DFT results

La2Pd3RuGe4 (space group P-4m2), neutral La vacancy, 30-atom cell / r²SCAN / avg. 1NN radial relaxation around the defect (+ outward, − inward): -0.021 Å / maximum displacement of a host atom from its unrelaxed position: 0.090 Å
La2O (lanthanum oxide) (space group P4/mmm), C-for-O substitution, 1 in 8 / r²SCAN / DOS near E_F (about ±0.4 eV): 0.845 states/eV per atom
Au3Ag6In2 intermetallic, (001) thin film, about 10 Å thick (on the ordered crystal's own axes), with Bi for the outermost Ag / HISS (remark: doubtful) / DOS near E_F (about ±0.2 eV): 0.217 states/eV per atom
ordered Mg0.5Zn0.5S (11-20) surface (space group P3m1), 3.9 Å film / HSE / mean nearest-neighbor separation: 2.287 Å / height difference between the highest and lowest nuclei in the film: 2.295 Å / minimum nearest-neighbour distance: 2.265 Å